Q: What does GGA-PBEsol give for CaLiAs [P-6m2]?
A: The GH is 29.08 GPa, the E_Hill is 71.77 GPa, the C11 is 106.1 GPa, the C12 is 31.47 GPa and the C13 is 7.91 GPa.